Computed values

Within MACE-MPA-0+D3(BJ) (machine-learned potential), scandium substituting for tin in CZTS [I-4] (1 of 4 replaced) is found to have an energy of substitution of -2.9 eV.
Within r²SCAN, Sn substituting for In (site 3 of 5) in In5P2Sb3 [Cm] (1 in 15) (remark: doubtful) is found to have an energy of substitution of 1.0 eV.
Mercury substituting for aluminum (next to 6 Al, 2 Cu, 2 Ti and 2 W) in Ti2WCuAl8 intermetallic [Amm2] (1 of 24 replaced) was studied in r²SCAN, where its energy of substitution equals 1.0 eV.
Cl substituting for S (next to 3 Sn) in HfSn3S2Se6 [Pm] (1 in 8) was studied in PET-OMat-S+D3(BJ) (machine-learned potential), where its energy of substitution equals -1.0 eV.
Within PET-MAD-S 1.6 (machine-learned potential), platinum substituting for lithium in layered lithium niobite (1 of 8 replaced) is found to have an energy of substitution of 5.9 eV.
Within GGA-PBEsol, aluminum substituting for tin in ordered Sn0.2Ge0.4Si0.4 [P-1] (1 of 6 replaced) (remark: doubtful) is found to have an energy of substitution of 0.1 eV.
Zirconium substituting for calcium in calcium palladium copper phosphide (Ca2PdCuP2) [P-6m2] (1 of 18 replaced) was studied in GGA-PBEsol (remark: doubtful), where its energy of substitution equals -0.1 eV.
Within HSE, gallium substituting for tin in Pb4SnSeTe4 [R-3m] (1 of 4 replaced) is found to have an energy of substitution of 0.6 eV.
Calcium substituting for barium in BaTiBi3 intermetallic [P6_3/mmc] (1 of 6 replaced) was studied in SevenNet-l3i5 (machine-learned potential), where its energy of substitution equals 0.8 eV.
Within GGA-PBEsol, As substituting for Ge in Ba5Ge2Bi [Fmmm] (1 in 8) (remark: doubtful: it relaxed to a cell whose proportions differ from the given one's by over 8%) is found to have an energy of substitution of -1.1 eV.
Nitrogen substituting for oxygen (site 1 of 3) in tin gallium oxide (SnGa2O4) [Ama2] (1 of 24 replaced) was studied in GGA-PBEsol, where its energy of substitution equals 4.2 eV.
Within DFT-LDA, antimony substituting for tellurium (4-fold site) in thallium tin telluride (Tl2SnTe5) [Fmmm] (1 of 20 replaced) (remark: doubtful: it includes the strain energy of another functional's geometry) is found to have an energy of substitution of 0.2 eV.
Within GGA-PBEsol, tungsten substituting for molybdenum (next to 4 Mo, 1 Ta and 3 Ti) in Ti3TaMo8 intermetallic [Immm] (1 of 24 replaced) is found to have an energy of substitution of 0.1 eV.
Arsenic substituting for tin in tin germanide (SnGe5) [Cm] (1 of 6 replaced) was studied in r2SCAN+D3(BJ) (remark: doubtful: it includes the strain energy of another functional's geometry), where its energy of substitution equals 0.4 eV.
Within r²SCAN, Br substituting for O (next to 1 Ge and 2 Si) in GeSiO4 [Cmmm] (1 in 16) is found to have an energy of substitution of 8.0 eV.
Within PET-OMat-S (machine-learned potential), silicon substituting for carbon in titanium aluminum carbide (Ti3AlC) [Cmcm] (1 of 6 replaced) is found to have an energy of substitution of 2.4 eV.
Copper substituting for nickel in δ-Al3Ni2 [P-3m1] (1 of 18 replaced) was studied in PET-OMat-S (machine-learned potential), where its energy of substitution equals 0.8 eV.
Within WC, Au substituting for Pt (site 4 of 5) in RuPt12Pd3 [P4/mmm] (1 in 24) (remark: doubtful: it includes the strain energy of another functional's geometry) is found to have an energy of substitution of 0.5 eV.
Ca substituting for Nb in A15 Nb3Si [Pm-3n] (1 in 24) was studied in r2SCAN+SOC, where its energy of substitution equals 2.4 eV.
Niobium substituting for hafnium in hafnium aluminum germanide (Hf2AlGe4) [P-4m2] (1 of 8 replaced) was studied in MACE-MPA-0 (machine-learned potential), where its energy of substitution equals 0.5 eV.
Se substituting for S (next to 1 In, 2 Mg and 1 Sc) in MgScInS4 [Imma] (1 in 16) was studied in r2SCAN+D3(BJ), where its energy of substitution equals 0.5 eV.
Within r²SCAN, arsenic substituting for selenium (next to 1 Mn, 1 Nb and 2 V) in niobium vanadium manganese selenide (NbVMnSe4) [P1] (1 of 16 replaced) (remark: doubtful: the cells may differ in a second way, such as a distortion that only some of them made, so their differences needn't come from the stated change) is found to have an energy of substitution of 0.8 eV.
Within r²SCAN, iron substituting for chromium (site 3 of 3) in MoCr7 intermetallic [R-3m] (1 of 28 replaced) (remark: doubtful: the reference from which the result counts may be unsound) is found to have an energy of substitution of -6.5 eV.
Within r²SCAN, cadmium substituting for aluminum (next to 1 C and 3 N) in Al6C3N2 [R-3m] (1 of 18 replaced) is found to have an energy of substitution of 3.2 eV.